First-principles data

RPBE ΔSCF on r2SCAN+rVV10 geometries gives a surface Pt atom (bonded to 9 Pt, and to C of the adsorbate; 1.0 Å below the adsorbate-free surface's top heavy atom) beside the adsorbed product of the step RuCp2 → C10H9Ru* + H* (RuCp2 dissociates at a C-H bond of a ring) on p(2×2)-O/Pt(111) (0.25 ML, fcc hollow) (coverage 0.94 per nm²) (remark: its lab check passed, but had no case like this; the program warned about the relaxation's electronic state; the product may have lower forms) a core-level Pt 4f7/2 binding energy (from the Fermi level, calibrated to one measured line) of 71.68 eV and a core-level Pt 4f7/2 binding-energy shift (relative to the substrate's own line) of 0.62 eV.